First-principles data

Ba2RhNi (space group R3m), (11-20) surface, 4.2 Å film | r2SCAN+rVV10 | magnetic moment: 0.22 Bohr magnetons per atom
Fe3Ge (space group Fm-3m), (110) surface, 4.0 Å film | DFT-r2SCAN | magnetic moment: 2.09 Bohr magnetons per atom
tetragonal Fe8N (space group I4/mmm, tetragonal), (101)-oriented surface, 12.4 Å slab | DFT-r2SCAN | magnetic moment: 2.43 Bohr magnetons per atom
monoclinic Pd2Pt3Fe4 (space group C2/m, monoclinic), (001)-oriented surface, 7.7 Å slab | r2SCAN+rVV10 | magnetic moment: 1.69 Bohr magnetons per atom
rhombohedral PdCo (space group R-3m, rhombohedral) | DFT-PBEsol | magnetic moment: 1.03 Bohr magnetons per atom; vs measured: PdCo (Fm-3m): saturation moment per atom 1.16 μB (extrapolated to 0 K and infinite field, magnetic induction)
orthorhombic MnNa2Br2Cl2 (space group Pmm2, orthorhombic) | DFT (LDA) | magnetic moment: 0.71 Bohr magnetons per atom
MgZn2-type Os2Gd, (10-10)-oriented surface, 4.6 Å slab | PBEsol+SOC | magnetic moment: 2.30 Bohr magnetons per atom
trigonal NiZn3Mg4O8 (space group P3m1, trigonal) | DFT-HSE06 | magnetic moment: 0.12 Bohr magnetons per atom
rhombohedral Pt4Co (space group R-3m, rhombohedral) | DFT-r2SCAN | magnetic moment: 0.58 Bohr magnetons per atom
FeCo3Ni2 (space group P3m1), (11-20) surface, 4.9 Å film | DFT-PBEsol | magnetic moment: 1.54 Bohr magnetons per atom
tetragonal RhSc4Mg3 (space group P4/mmm, tetragonal) | DFT-PBEsol (remark: doubtful) | magnetic moment: 0.02 Bohr magnetons per atom
tetragonal Al3Ni2Mn (space group P4/mmm, tetragonal), (110)-oriented surface, 7.9 Å slab | DFT-r2SCAN | magnetic moment: 0.49 Bohr magnetons per atom
rhombohedral Cu2NiCo4 (space group R-3m, rhombohedral) | DFT-PBEsol | magnetic moment: 0.92 Bohr magnetons per atom
CuPdHf, film, in (110) orientation,, ≈7 Å thick, Cu → Mn substitution at the outermost Cu sites | DFT-HSE06 | magnetic moment: 0.93 Bohr magnetons per atom
tetragonal FeCr4 (space group I4/m, tetragonal) | DFT-r2SCAN | magnetic moment: 0.48 Bohr magnetons per atom
rhombohedral MnC2O6 (space group R-3, rhombohedral), 2D slab, 4 ML | DFT (LDA) | magnetic moment: 0.33 Bohr magnetons per atom
orthorhombic AlCrSe3 (space group Cmc21, orthorhombic), 2D slab, 1L nanosheet | vdW-DF-cx | magnetic moment: 0.60 Bohr magnetons per atom
triclinic WVO5 (space group P1, triclinic) | DFT-HSE06 | magnetic moment: 0.14 Bohr magnetons per atom
tetragonal Al4InCo5 (space group P4/mmm, tetragonal), (110)-oriented surface, 4.0 Å slab | DFT-PBEsol | magnetic moment: 0.44 Bohr magnetons per atom
monoclinic Co2Fe2Mn (space group C2/m, monoclinic) | DFT-r2SCAN | magnetic moment: 2.53 Bohr magnetons per atom
EuHg3 (space group P63/mmc), (0001) surface, 10.1 Å film | DFT-r2SCAN (remark: not the ground state) | magnetic moment: 1.84 Bohr magnetons per atom
monoclinic ZnNi4O5 (space group C2/m, monoclinic), (100)-oriented surface, 8.5 Å slab | HISS (remark: not the ground state) | magnetic moment: 0.60 Bohr magnetons per atom
tetragonal FeMnCaSi2 (space group I-4m2, tetragonal), (100)-oriented surface, 5.8 Å slab | HISS | magnetic moment: 1.19 Bohr magnetons per atom
hexagonal NiCsBr3 (space group P63/mmc, hexagonal), (11-20)-oriented surface, 7.4 Å slab | r2SCAN+rVV10 | magnetic moment: 0.40 Bohr magnetons per atom
Cr4CuTe8 (space group F-43m) | vdW-DF-C09 | magnetic moment: 0.81 Bohr magnetons per atom
orthorhombic CuPd3Fe (space group Cmcm, orthorhombic), (110)-oriented surface, 7.6 Å slab | DFT-r2SCAN | magnetic moment: 0.88 Bohr magnetons per atom
Co3Cu4 (space group Imm2) | r2SCAN+rVV10 | magnetic moment: 0.78 Bohr magnetons per atom
URuSn (space group P-62m) | PBEsol+SOC | magnetic moment: 0.37 Bohr magnetons per atom
tetragonal PuOBr (space group P4/nmm, tetragonal), (100)-oriented surface, 8.1 Å slab | PBEsol+U | magnetic moment: 1.67 Bohr magnetons per atom
orthorhombic TiGdO3 (space group Pnma, orthorhombic), (100)-oriented surface, 5.6 Å slab | DFT-r2SCAN | magnetic moment: 1.60 Bohr magnetons per atom
UCuSb2 (space group P4/nmm), (101) surface, 7.8 Å film | PBEsol+SOC | magnetic moment: 0.48 Bohr magnetons per atom
double perovskite MnCoY2O6, (010)-oriented surface, 11.1 Å slab | AM05 | magnetic moment: 0.60 Bohr magnetons per atom